{"formula": "Fm-3m Pt(100) on C2/m Ga4GeO8(20-1)", "xc": "r2SCAN+rVV10", "closest atomic contact across the interface [Å]": 2.16, "dipole potential step across the interface [eV]": 0.103}
{"formula": "hexagonal BN(0001) with a tetragonal CaHI(001) overlayer", "xc": "r2SCAN+rVV10 with HSE06 band edges", "VBO (CaHI relative to BN) [eV]": 0.188, "CBO (CaHI relative to BN) [eV]": -1.42}